First-principles data

Task: estimate the r2SCAN+rVV10 result for tetragonal Ba<sub>2</sub>RuAuN (P4/mmm).
Answer: number of electrons in occupied 2p states per N atom 4.2 and N 2p-band center vs. E<sub>F</sub> (occupied states) -3.99 eV

Q: What does r²SCAN give for SnTaO3 (C2)?
A: The number of electrons in occupied 2p states per O atom is 4.9 and the O 2p-band center vs. E<sub>F</sub> (occupied states) is -4.37 eV.